Calculated properties

Formula	Space group	Case	Theory	Largest spin moment on one atom [μB]
CoPAs2Cl2	C2, monoclinic	2D form, 2-layer-thick film	DFT-LDA	1.442